According to DFT-PBEsol, CaWF6 (Fm-3m) (remark: doubtful: two programs disagree under PBEsol) has an atomic volume of 18.6 Å^3/atom.

At the DFT-HSE06 level, AlB₂N₂P (P3m1) shows a strong-absorption edge at α = 10 × 10⁴ cm⁻¹ of 4.260 eV, a reflectance R at λ = 589 nm of 18.26 %, a refractive index at 589 nm of 2.493, an imaginary part of the refractive index at 589 nm of 0.000, a refractive index at 193 nm of 2.866 and an imaginary part of the refractive index at 193 nm of 0.641.

At the DFT-PBEsol level, rhodium manganese arsenide (Rh₃MnAs₄) (Pm) shows a longitudinal acoustic velocity (polycrystalline average) of 5.484 km s⁻¹, a transverse elastic wave velocity in the polycrystal of 2.852 km s⁻¹ and a θD from elastic constants of 387.3 K.

According to SevenNet-0 (machine-learned potential), LiAg2TaSe4 (P-42m) has an atomic volume of 30.9 Å^3/atom.

At the DFT-r2SCAN level, Ag4SiGeS6 (Cm) (at 2 GPa) shows a cell length a of 7.062 angstrom, a cell parameter along the b axis of 11.38 angstrom, a lattice parameter c of 6.256 angstrom, a theoretical density of 4.789 g/cc, a nearest-neighbor distance averaged over all atoms of 2.246 angstrom and a shortest bond length from Ag to its first coordination sphere of 2.452 angstrom.

At the BEEF-vdW level, V2Pd (Fmmm) shows an atomic volume of 14.2 Å^3/atom.

According to optB88-vdW, intermetallic Sc₃Hf₂TaCo₆ (Cmmm) (cell parameters taken from Sc₃Hf₂TaIr₆) has a magnetic moment per atom of 0.12 μ_B/atom.

According to MACE-MPA-0 (machine-learned potential), intermetallic Cr₈Ni (I4/mmm) has a modulus of rigidity (Hill average) of 92.76 GPa, a Young's modulus (Voigt–Reuss–Hill average) of 235.5 GPa, a c11 of 302.4 GPa, a c12 of 97.74 GPa, a c13 of 101.3 GPa and a c33 of 328.4 GPa.

According to PET-OMat-S+D3(BJ) (machine-learned potential), La₂Na₂SbCl₅ (I4/mmm) has an atomic volume of 33.4 Å^3/atom.

According to DFT-PBEsol, intermetallic FeCo₂NiPd (P-1) (P-1 configuration, 60% heteroatomic pairs) has a theoretical bandgap of 0.00 eV.

According to RS-DDH, KCN (R3m) (at 10 GPa) has a theoretical bandgap of 7.83 eV.

According to HSE06+D3, SnGe₂SSe₅ (Cm) has a theoretical bandgap of 0.91 eV.

According to AM05, intermetallic Ag₃Zn (Fm-3m) (cell parameters taken from Li₃Zn) has a D(E) averaged from about 0.2 eV below to about 0.2 eV above EF of 0.274 states/eV per atom and a mean Fermi speed of 13.60 10⁵ m/s.

At the DFT-HSE06 level, intermetallic La₃Pd₄Cu₄ (Immm) shows a D(E) averaged from about 0.4 eV below to about 0.4 eV above EF of 0.362 states/eV per atom.

At the SevenNet-l3i5 (machine-learned potential) level, HfGeO₄ (P-4m2) shows an enthalpy of formation of -2.34 eV/atom.

According to DFT-PBEsol, intermetallic TaMnNiRh (I-4m2) (ε_[001] = +0.75%, uniaxial) has a D(E) averaged from about 0.4 eV below to about 0.4 eV above EF of 0.839 states/eV per atom, a largest local magnetic moment (spin contribution) of 2.369 Bohr magnetons, a strain energy of 0.525 meV per atom and a longitudinal stress in uniaxial tension (+) or compression (−) of 1.898 GPa.

At the DFT (LDA) level, BaSrPb2S4 (P2/m) shows an electron effective mass of 0.26 m0.

At the DFT-r2SCAN level, intermetallic Ti₄VIn₃ (I4/mmm) (ε_[100] = +1%, uniaxial) shows a D(E) averaged from about 0.2 eV below to about 0.2 eV above EF of 0.575 states/eV per atom, a strain energy of 0.578 meV per atom and a longitudinal stress in uniaxial tension (+) or compression (−) of 0.987 GPa.

According to DFT-PBEsol, intermetallic Hf₂Co (I4/mcm) has an atomic volume of 17.2 Å^3/atom.

According to r2SCAN+D4, C12Cl8N4S2 (C2/m) has an atomic volume of 16.8 Å^3/atom.

According to DFT-PBEsol, Sc6IrCo5 (Cmmm) (+1.5% uniaxial strain along [001]) has an atomic volume of 14.9 Å^3/atom.

According to DFT-PBEsol, intermetallic MnFe₇ (Im-3m) has a c44 of 148.3 GPa, a largest local magnetic moment (spin contribution) of 2.119 Bohr magnetons, a Hill-averaged Poisson ratio of 0.308, a longitudinal acoustic velocity (polycrystalline average) of 6.660 km s⁻¹, a transverse elastic wave velocity in the polycrystal of 3.511 km s⁻¹ and a θD from elastic constants of 528.9 K.

According to vdW-DF-C09, intermetallic Ti₄Al₃ (P6/mmm) has a D(E) averaged from about 0.2 eV below to about 0.2 eV above EF of 0.585 states/eV per atom.

At the DFT-PBEsol level, PbSn2Se2Te (P3m1) shows an enthalpy of formation of -0.42 eV/atom.

According to LAK, calcium hafnium titanium oxide (Ca₃HfTiO₇) (I4mm) (at 8 GPa) has an electron effective mass of 0.71 m0.

At the DFT-r2SCAN level, C40 CrSi2 (P6222) (+2% uniaxial strain along [11-20], other dimensions held) shows a strain energy of 6.206 meV per atom and a longitudinal stress in uniaxial tension (+) or compression (−) of 8.352 GPa.

According to DFT-r2SCAN, AgMg5 (I4/mcm) has an atomic volume of 22.4 Å^3/atom.

According to r2SCAN+rVV10, ordered MoS₀.₅Se₁.₅ (Pm) has a cell length a of 5.926 angstrom, a cell parameter along the b axis of 3.259 angstrom, a lattice parameter c of 6.410 angstrom, a theoretical density of 6.181 g/cc and a nearest-neighbor distance averaged over all atoms of 2.478 angstrom.

According to DFT (LDA), magnesium zinc tungsten oxide (MgZnW₂O₈) (P2) has a hole effective mass (harmonic mean over directions) of 2.136 m0.

At the r2SCAN+D3(BJ) level, calcium aluminum telluride (Ca₂Al₂Te₅) (P-3m1) shows a cell length a of 4.322 angstrom, a lattice parameter c of 18.16 angstrom, a theoretical density of 4.362 g/cc and a nearest-neighbor distance averaged over all atoms of 2.751 angstrom.

According to RPA@r2SCAN, molybdenum gallium carbide (Mo₂GaC) (R-3m) has an enthalpy of formation of -0.05 eV/atom.

According to DFT-r2SCAN, aluminum tin oxide (AlSnO₃) (P-31m) has an enthalpy of formation of -2.42 eV/atom.